Computed values

Within MS-B86bl, C₁₀H₉BrN₂O (P1̄, No. 2) is found to have a mean electron effective mass of 3.55 m_e.

Within DFT-PBEsol, Lu₂O₇TaY (Cmcm, No. 63) (biaxial ε∥ = +1.5%, (001) plane) is found to have a mean electron effective mass of 1.06 m_e.

Within M06-SX, SrO2 (C2/c) (remark: doubtful: the differences between the cells may be largely numerical noise or rounding) is found to have a mean electron effective mass of 0.89 m_e.

BaTiSn2O6 (P4mm) was studied in DFT-HSE06 (remark: doubtful), where its mean electron effective mass equals 0.74 m_e.

Mg₂PbTe₄Zn (Pm, No. 6) was studied in GLLB-SC, where its mean electron effective mass equals 0.40 m_e.

KGaBr6 (P1) (-3% uniaxial strain along [001]) was studied in DFT (LDA) (remark: doubtful: the k-points may have missed a band edge, or a crossing of bands), where its mean electron effective mass equals 3.57 m_e.

BaLi₂P₂Sr (P3̄m1, No. 164) was studied in MS-PBEl, where its mean electron effective mass equals 0.52 m_e.

Within DFT-r2SCAN, MgMo₂O₈Zn (P2, No. 3) (shear strain of +1.5% between the [010] and [001] directions) is found to have a mean electron effective mass of 1.45 m_e.

calcium thioaluminate (CaAl₂S₄) (I422, No. 97) (-1.6% axial strain in the [100] direction) was studied in DFT-r2SCAN (remark: doubtful), where its mean electron effective mass equals 0.54 m_e.

GePb₄Te₅ (I4, No. 79) was studied in DFT-r2SCAN, where its mean electron effective mass equals 0.29 m_e.

GaN₆Sc₅ (C2/m, No. 12) was studied in MS1 (remark: doubtful), where its mean electron effective mass equals 0.33 m_e.

Within rVV10, C₈H₁₄O₄ (P1, No. 1) (remark: doubtful) is found to have a mean electron effective mass of 6.53 m_e.